{"compound": "a 6-atom Ir cluster on Si(111), with one CH3 on each top Si atom", "system": "lowest form found, unreacted with the surface", "method": "GGA-PBEsol", "remark": "the same calculation in r2SCAN+rVV10 missed its lab check; may include a change of the surface itself; a larger cell may hold a lower, longer shape; rests on an intact structure that is metastable against reacting with the surface; a cluster changed between flat and heaped in this method; the flat form isn't level", "energy per atom relative to the bulk metal [eV]": 3.42, "binding energy per atom against free atoms (positive if bound) [eV]": 4.95, "energy to split into adsorbed clusters of 4 and 2 atoms [eV]": 5.58, "energy to split into adsorbed clusters of 3 and 3 atoms [eV]": 6.18}